PBEsol+D3 gives triclinic C9H7N3OTe in #2 an electron effective mass of 3.42 m_e.
r2SCAN predicts that orthorhombic Cu2HfTe3 in #44 has an electron effective mass of 0.71 m_e.
r2SCAN gives monoclinic AgCNS ((100) in-plane biaxial strain of -0.5%) an electron effective mass of 0.70 m_e.
HSE06 predicts that rhombohedral LiPSeTe in #160 has an electron effective mass of 0.07 m_e.
rVV10 gives monoclinic CF2OS in #14 ((010)-plane biaxial strain: -2.25%, cell clamped out of plane) an electron effective mass of 3.30 m_e.
r2SCAN gives monoclinic KPb2Rb3Zn2 in #6 ((001) in-plane biaxial strain of -2.25%) an electron effective mass of 0.43 m_e.
r2SCAN predicts that orthorhombic sodium monouranate in #55 (sheared by +1.5% between the [010] and [100] axes) (remark: doubtful) has an electron effective mass of 9.25 m_e.
rVV10 gives triclinic C8H8OSe2 in #2 (under 1 GPa) (remark: doubtful) an electron effective mass of 3.26 m_e.
LDA gives tetragonal AlNaSiTe4 in #82 an electron effective mass of 2.30 m_e.
r2SCAN gives trigonal Al5B2N8Y in #156 an electron effective mass of 0.56 m_e.
HSE06 gives double perovskite strontium aluminum tantalate an electron effective mass of 0.78 m_e.
r2SCAN+rVV10 predicts that C24H28N2O4 in C2/c (at 1 GPa) has an electron effective mass of 1.52 m_e.
HSE06+D3 gives SeO2 in P212121 (at 1 GPa) (remark: doubtful) an electron effective mass of 0.86 m_e.
MS2 gives triclinic Ag4GeS6Si in #1 an electron effective mass of 0.20 m_e.
vdW-DF2 gives rhombohedral InSe6TlZn3 in #146 an electron effective mass of 0.07 m_e.
TASK gives AuAlSnSe4 in I-4 an electron effective mass of 0.20 m_e.
HLE17 gives trigonal HfSe6Zr2 in #163 an electron effective mass of 0.61 m_e.
LAK predicts that Ti3S5Te in P31m (on the lattice of Hf3S5Te) (remark: doubtful) has an electron effective mass of 1.35 m_e.
LDA gives monoclinic Cl6GePb2 in #12 (in the unit cell of Pb2GeBr6) an electron effective mass of 0.75 m_e.
LDA gives triclinic F5N2P in #1 (remark: doubtful) an electron effective mass of 3.08 m_e.
HLE17 predicts that orthorhombic potassium bisulfide in #25 has an electron effective mass of 0.53 m_e.
r2SCAN gives Pb4ZnS2Se3 in R-3m an electron effective mass of 0.23 m_e.
LDA gives Al3PAs2 in I-4m2 (remark: doubtful) an electron effective mass of 0.32 m_e.
PBEsol gives rhombohedral Be3HgS7Zn3 in #160 an electron effective mass of 0.29 m_e.
r2SCAN gives trigonal Cd2MgS6Zn3 in #156 an electron effective mass of 0.20 m_e.
r2SCAN gives orthorhombic Pb4SSe2Te in #74 (Imma atomic arrangement with 62% mixed pairs) an electron effective mass of 0.17 m_e.
LDA gives Cs2Hg2Br2I3Cl in Pm an electron effective mass of 0.38 m_e.
PBEsol gives tetragonal NbO4Rb3 in #121 ((100) in-plane biaxial strain of +4.5%) an electron effective mass of 0.58 m_e.
TASK gives AlInS3 in R3m an electron effective mass of 0.36 m_e.
GAM predicts that orthorhombic GaO8Pb4Ta in #65 (under 2 GPa) has an electron effective mass of 0.37 m_e.
r2SCAN gives orthorhombic CaPb2SeTe2 in #71 an electron effective mass of 0.22 m_e.
HSE06+D3(BJ) gives orthorhombic C3H5N3O8 in #36 ((001)-plane biaxial strain: -1.5%, cell clamped out of plane) (remark: doubtful) an electron effective mass of 5.84 m_e.